First-principles data

LaIr2Sb2 (P4/nmm) was studied in r2SCAN, where its average Bader volume per La atom equals 22.0 Å³, its average Bader volume per Ir atom equals 23.6 Å³ and its average Bader volume per Sb atom equals 20.2 Å³.
Within HSE06, MgScInBr6 (P312) is found to have a theoretical direct gap Eg^dir of 3.12 eV and a theoretical Eg^SOC of 3.02 eV.
CoRuSi (Pnma) was studied in r2SCAN, where its compression modulus equals 232 GPa.
Within r2SCAN+rVV10, C24H34Cl4N2O4Ti (P-1) is found to have a conduction-band density-of-states effective mass of 5.6 mₑ, a conduction band effective density of states Nc at 300 K of 3.3e+20 per cm³, an energy of the next conduction band above the lowest one of 0.00 eV, a hole mass of 11 mₑ, a valence-band density-of-states effective mass of 9.2 mₑ and a hole effective density of states (Nv) at 300 K of 7e+20 per cm³.
Y5RhAu4 (P4/mmm) was studied in r2SCAN, where its theoretical Eg^SOC equals 0.00 eV.
Within r2SCAN, Ni2PtSi (I4/mcm) is found to have a colour parameter L* of 82, an a* of -1, a CIE b* of 6 and a CIELAB chroma of 6.
Within r2SCAN+U, CaV3O5 (P21/m) is found to have an average Bader volume per Ca atom of 10.7 Å³, an average Bader volume per V atom of 8.4 Å³ and an average Bader volume per O atom of 11.8 Å³.
Within r2SCAN, TaV5W6 (Immm) is found to have a volume per atom of 14.8 Å^3/atom.
Within r2SCAN, Zr3Cu4Zn2 (P-3m1) is found to have a Fermi-level DOS projected onto Zr 4d orbitals (per eV per Zr atom) of 0.87, a Fermi-level DOS projected onto Cu 3d orbitals (per eV per Cu atom) of 0.11 and a Fermi-level DOS projected onto Zn 3d orbitals (per eV per Zn atom) of 0.015.
C4H4BrCsN2O3 (P21/c) was studied in r2SCAN+rVV10, where its elastic tensor component C11 equals 39.8 GPa, its elastic tensor component C12 equals 16.3 GPa, its elastic tensor component C13 equals 10.2 GPa, its elastic tensor component C22 equals 29.6 GPa, its elastic tensor component C23 equals 8.5 GPa and its elastic tensor component C33 equals 15.4 GPa.
Within r2SCAN, VNiIrGa (I-4m2) is found to have a compression modulus of 232 GPa.
PbNbF6 (C2/m) was studied in r2SCAN, where its enthalpy of formation equals -2.98 eV/atom.
Within r2SCAN, ZrRuAl3 (Pm-3m) is found to have a C_abs/V of a small sphere in water (400–700 nm) of 14 μm²/μm³ and a C_abs/V of a small sphere in water (700–1350 nm) of 5.3 μm²/μm³.
Within r2SCAN, Cu3Ga2Cr12Se24 (I-4m2) is found to have a compression modulus of 70 GPa.
Within r2SCAN, Sc2Co5InB2 (P4/mbm) is found to have an absolute value of eQV_zz/h at the indium nucleus of 138 MHz, a highest-frequency In NQR line of 22.9 MHz, a principal component of the electric field gradient at the boron site of 0.32 ×10²¹ V/m², an electric field gradient asymmetry η at the boron nucleus of 0.61, an absolute value of eQV_zz/h at the boron nucleus of 0.313 MHz and a highest-frequency B NQR line of 0.166 MHz.
Within r2SCAN, BaPtZn2Sn (I4mm) is found to have a spectral extent of optical hyperbolicity of 0.00 eV and a mean imaginary dielectric constant ε₂ due to interband transitions at wavelengths of 800 to 2500 nm of 30.